DFT results

ligand-exchange intermediate for NbI$_5$(g) + Al(CH$_3$)$_2$Cl(g) → NbClI$_4$(g) + Al(CH$_3$)$_2$I(g), total spin 0, having both the existing and the new bonds / ωB97X-D3(BJ) / Nb–I distance (bond broken in the reaction) 2.88 Å / Mayer bond index of the Nb-I bond that the reaction cleaves 0.75 / Al–Cl distance (bond broken in the reaction) 2.28 Å / Mayer bond index of the Al-Cl bond that the reaction cleaves 0.61 / distance between the Nb and Cl atoms that become bonded in the reaction 2.60 Å / Mayer bond order of the Nb–Cl bond formed in the reaction 0.60